At the HSE06 hybrid DFT level, Nb3LiO8 (space group C2/c) shows a heat of formation of -2.71 eV/atom.
According to r2SCAN meta-GGA, HfSc2B4O (space group R-3m) has a G of 190 GPa and a Young modulus of 439 GPa.
At the r2SCAN, for the best-conducting or the mean polarisation level, SrBaSi4 (space group P-3m1) (remark: above a zero of ε1 at 0.78 eV that is too damped to count) shows a first plasmon energy E_p (best-conducting or mean polarisation) of 12.35 eV.
At the r2SCAN+rVV10 level, Au2Pd7Lu3 (space group P4/mmm) shows a total magnetic moment per atom of 0.00 μ_B/atom.